Calculated properties

formula & case & functional & remark & In 3d core-level shift (CLS) from the mean In binding energy in the pristine film [eV] \\
\hline
a-InGaZnO$_{4}$ (cooling rate 270 K/ps) & In atom (neighbours O at 2.04, 2.12, 2.16, 2.20, 2.27 and 2.36 Å; nearest metal Ga at 3.11 Å), melt-quench model no. 5, without defects & LAK ΔSCF on r2SCAN geometries & not checked against measurements; a learned potential made the glass & -0.20 \\